Simulation summary

## Nb<sub>10</sub>FeSn<sub>7</sub> (space group P-31m, No. 162)
PBE results
formation energy: -0.11 eV/atom

## RbMo2NiO7 (space group P2/c, No. 13)
PBE+U results
formation energy: -1.92 eV/atom